First-principles data

crystal; case; method; remark; activation energy for permeation, from the gas phase to the top of the easiest path through the glass [eV]; activation energy for diffusion, from the most stable site to the top of the easiest path through the glass [eV]
amorphous phase of SiO2; one Cl2 molecule, closest guest–host pair Cl···O at 2.78 Å, in one cell's bottleneck, bounded by a ring of 8 Si plus 8 O and centred 2.08 Å from the nearest atom of the glass without the guest; rev-vdW-DF2 on r2SCAN+rVV10 geometries; "not checked against measurements; a learned potential made the glass"; 1.26; 1.60